Computed values

MnIrO₄ in I4₁md, Ir_Mn (q = 0), 24-atom simulation cell; HSE06 (remark: doubtful: the cells may be in different spin or electronic states, so their differences needn't come from the stated change); theoretical HOMO-LUMO gap 0.000 eV; total magnetic moment per cell 0.500 Bohr magnetons; maximum spin magnetic moment on a single atom 2.934 Bohr magnetons